First-principles data

When CdSnTe₂ in P3m1, trigonal is calculated with r2SCAN+rVV10, the mean atomic volume is 37 Å³ per atom.
When Be4Te3Se in Amm2 (+1% biaxial strain in the (010) plane) is calculated with SCAN+rVV10, the mean atomic volume is 22 Å³ per atom.
When Al₆AsSb₅ in P3m1, trigonal (using the Ga₆AsSb₅ cell parameters) is calculated with LDA (VWN), the theoretical energy gap is 0.4 eV.
When Al₂GeN₄Zn in Pm, monoclinic is calculated with PBEsol, the mean atomic volume is 11 Å³ per atom.
When MgPb₃Se₂Te₂ in R3m, rhombohedral (using the Pb₃CdSe₂Te₂ cell parameters) is calculated with RS-DDH, the theoretical direct gap Eg,dir is 1.012 eV.
We ran PBEsol on As₂BaO₁₁Ta₂ in R3̄m, rhombohedral and found that its G_VRH is 47.49 GPa, its Young's modulus (Voigt–Reuss–Hill average) is 119.0 GPa, its C11 is 185.9 GPa, its C12 is 76.64 GPa and its C13 is 38.54 GPa.
When CuAu-I-type MnPt (uniaxial [001] strain of +1.6%, laterally clamped) is calculated with HSE06, the net spin moment is 0.0 Bohr magnetons per atom.
We ran HSE06 on Y4Se3O4 in Amm2 and found that its ΔEf is -3.0 eV atom⁻¹.
When Hg₄MgS₄Se in R3m, rhombohedral is calculated with r2SCAN+D3(BJ), the mean atomic volume is 26 Å³ per atom.
When Ba₂Br₂FH in P4̄m2, tetragonal is calculated with PBEsol, the electron effective mass m* is 0.51 mₑ.
When Al₂AsIn₂N₃ in Pm, monoclinic ((001)-plane biaxial strain: -3%, cell clamped out of plane) is calculated with HSE06, the electronic density of states near the Fermi level (within about 0.2 eV) is 0.082 states/eV per atom, the ΔE vs. the undeformed cell is 27.18 meV atom⁻¹ and the average in-plane stress (tensile positive) is -10.15 GPa.
When YAgS2 in Pmm2 is calculated with r2SCAN, the ΔEf is -1.5 eV atom⁻¹.
When HfTi3P4 in Pm-3m is calculated with r2SCAN, the electronic density of states near the Fermi level (within about 0.2 eV) is 0.598 states/eV per atom.
We ran r2SCAN on NiRhY in P6̄m2, hexagonal and found that its ΔEf is -0.5 eV atom⁻¹.
We ran PBEsol+SOC on GdLiO₂ in R3̄m, rhombohedral and found that its harmonic mean of the directional hole effective masses is 1.343 mₑ, its max. atomic spin moment ms is 6.729 μB and its highest atom-resolved orbital moment mL in absolute value is 0.019 μB.
When Li4Be4AsP3 in Imm2 is calculated with HSE06 (remark: without LO-TO splitting), the ω_max(Γ) is 717 cm⁻¹.
We ran r2SCAN+rVV10 on MnTe₄Zn₃ in P4̄2m, tetragonal (ε_biax = +1.6% in the (110) plane) and found that its max. atomic spin moment ms is 4.530 μB.
When tellurium(VI) oxide in R3̄c, rhombohedral ((112̄0)-plane biaxial strain: -4.5%, cell clamped out of plane) is calculated with PBEsol (remark: without LO-TO splitting), the ω_max(Γ) is 842 cm⁻¹.
When F₆PbPd in R3̄, rhombohedral is calculated with HSE06 (remark: doubtful: it relaxed to a cell whose proportions differ from the given one's by over 8%), the bulk elastic modulus is 6 GPa.
When Ni2AuAg in Fm-3m (on the lattice of Ni2AuSn) is calculated with PBEsol+DMFT, the highest long-lived on-site d-electron moment in the paramagnetic (PM) phase is 0.493 μB, the maximum short-time (τ = 0) d-shell moment is 1.018 μB and the quasiparticle mass enhancement is 3.334.
We ran PBEsol on BaC₂Fe₂ in I4/mmm, tetragonal and found that its theoretical energy gap is 0.0 eV.
When dicadmium stannate in Imma, orthorhombic (using the Mg₂SnO₄ cell parameters) is calculated with PBE0, the theoretical energy gap is 3.2 eV.
When Al₆ScTi in Fm3̄m, cubic is calculated with r2SCAN, the longitudinal acoustic velocity (polycrystalline average) is 8.009 km/s, the transverse sound velocity vt of the polycrystalline aggregate is 4.901 km/s and the θD from elastic constants is 636.4 K.
When AlAu₂CdGaS₈Zn₃ in P1, triclinic is calculated with r2SCAN, the θD from elastic constants is 256.5 K.